Calculated properties

isolated Te⁰–Hg⁰ atom pair, lowest electronic state found, classical scattering, repulsive part of the potential, vs. center-of-mass energy; scalar-relativistic ωB97M-V (remark: not checked against measurements); transport cross section at 100 eV 5.86 Å²; transport cross section at 300 eV 3.91 Å²; transport cross section at 1000 eV 2.29 Å²; transport cross section at 3000 eV 1.28 Å²
isolated Ga⁰–W⁰ atom pair, lowest electronic state found, classical scattering, repulsive part of the potential, vs. center-of-mass energy; scalar-relativistic CCSD(T) (remark: not checked against measurements; less sure, as one determinant describes the pair poorly); transport cross section at 100 eV 4.49 Å²
an isolated pair of neutral B and Ag atoms, lowest electronic state found, classical scattering by the repulsive part of the potential, by centre-of-mass energy; scalar-relativistic ωB97M-V (remark: not checked against measurements); transport cross section at 100 eV 2.35 Å²; transport cross section at 300 eV 1.39 Å²; transport cross section at 1000 eV 0.644 Å²; transport cross section at 3000 eV 0.277 Å²
an isolated pair of neutral Rb and Cs atoms, lowest electronic state found, classical scattering by the repulsive part of the potential, by centre-of-mass energy; scalar-relativistic Hartree-Fock (remark: not checked against measurements); transport cross section at 100 eV 6.43 Å²; transport cross section at 300 eV 3.71 Å²; transport cross section at 1000 eV 1.91 Å²; transport cross section at 3000 eV 1.00 Å²